DFT results

Crystal, Symmetry, Method, "Resistivity times mean free path, ρλ (in the basal plane) [10⁻¹⁶ Ω m²]", "Resistivity times mean free path, ρλ (along c) [10⁻¹⁶ Ω m²]", Poisson's ratio (Hill average), Longitudinal speed of sound in a polycrystal [km/s], Transverse speed of sound in a polycrystal [km/s], Elastic Debye temperature [K]
Ti4IrPt, P4/mmm, DFT-PBEsol, 11.02, 16.41, 0.300, 5.340, 2.856, 383.4